r2SCAN+rVV10 gives a shorted metal-ferroelectric-metal structure of Pca2_1 Hf$_{0.5}$Zr$_{0.5}$O$_2$(001) with Ta-terminated TaN(111) as top and bottom electrodes (8 cation planes thick, ordered alloy, rock-salt TaN strained to fit the film, abrupt single-domain model, polarization counted from cubic fluorite, with 1/2 O removed and 1/2 N added for each outermost cation at its top interface, polarized toward the top interface) (remark: not checked against measurements; an electrode reconstructed; an electrode reconstructed in the reference capacitor; includes any change in the interface's reconstruction) an energy change from the stoichiometric interface (relative to O2 and N2 at 0 K, uncorrected) of 2.29 eV per O replaced.
HSE predicts that Au on Si's site next to Ga on Si's site in diamond cubic Si in Fd-3m (in its lowest form at each charge) has a relaxation volume at charge +1, Fermi level at the top of the valence band of 7.1 Å^3, a relaxation volume of the defect with charge +1, electron chemical potential at the CBM of 4.3 Å^3, a lower bound over defect orientations of the formation energy change per unit tensile biaxial strain in the (001) plane, charge +1, Fermi level at VBM of -74 meV/%, an upper bound over defect orientations of the formation energy change per unit tensile biaxial strain in the (001) plane, charge +1, Fermi level at VBM of -17 meV/%, a strain derivative of the defect formation energy for uniaxial stress along [110] (tensile strain positive), charge state +1, E$_F$ at the VBM, minimum over defect orientations of -70 meV/% and an upper limit over orientations of the formation energy vs. tensile strain slope, uniaxial stress along [110], charge +1, Fermi energy at the valence band edge of 5 meV/%.